Formula  Symmetry  Case  Functional  Remark  M_tot per cell [Bohr magnetons]  Largest local magnetic moment (spin contribution) [Bohr magnetons]
orthorhombic AgAlSSe  I2₁2₁2₁  zinc substituting for aluminum, 1 in 8  r2SCAN  doubtful: the moment doesn't fit the electron count, so bands are partly filled on this k-mesh  0.718  0.080